DFT results

| formula | space group | method | result |
|---|---|---|---|
| LiBaBiS3 | Pnma | DFT-r2SCAN | field gradient Vzz (Li) 0.026 ×10²¹ V/m²; field gradient's asymmetry (Li) 0.57; quadrupole coupling size (Li) 0.025 MHz; highest NQR line (Li) 0.013 MHz; field gradient Vzz (Ba) 1.35 ×10²¹ V/m²; field gradient's asymmetry (Ba) 0.00 |
| monoclinic LaZn<sub>9</sub>Ga<sub>3</sub> | C2/m, no. 12 | DFT-r2SCAN | formation energy -0.17 eV per atom |
| triclinic C<sub>13</sub>H<sub>13</sub>FN<sub>2</sub>O<sub>3</sub> | P-1, no. 2 | r²SCAN+rVV10 | mean Bader basin volume (C) 8.8 Å³; mean Bader basin volume (H) 6.1 Å³; mean Bader basin volume (O) 15.4 Å³; mean Bader basin volume (N) 17.6 Å³; mean Bader basin volume (F) 15.8 Å³ |
| hexagonal Zr<sub>3</sub>Co<sub>2</sub>Au<sub>3</sub> | P-62m, no. 189 | DFT-r2SCAN | elastic constant (C11) 251 GPa; elastic constant (C12) 105 GPa; elastic constant (C13) 104 GPa; elastic constant (C33) 208 GPa; elastic constant (C44) 64.6 GPa |